Computed values

low-density a-InGaZnO<sub>4</sub> model with ρ = 5.53 g·cm⁻³, O atom (neighbours Ga at 1.82 Å (which has 4 O), Zn at 1.96 Å (4 O), In at 2.05 Å (5 O)), pristine, quenched model 2, 1 eV broadening, energies calibrated against the measured ZnO peak by LAK with a full core hole on r2SCAN geometries (remark: such values missed their lab check; a learned potential made the glass) => onset of the O K-edge absorption (where the cross-section reaches 0.25 Mb) 532.24 eV, centroid of the O K-edge absorption (over 528 to 548 eV) 538.52 eV, peak energy of the O K-edge absorption (1st of 3 peaks) 535.1 eV, peak energy of the O K-edge absorption (2nd of 3 peaks) 538.2 eV, peak energy of the O K-edge absorption (3rd of 3 peaks) 545.3 eV